Computed values

adsorbed BH₃ on bare Mo(110), 0.89 intact molecules per nm²
functional: RPBE
shortest interfacial B-Mo bond, adsorbate B to substrate Mo: 2.31 Å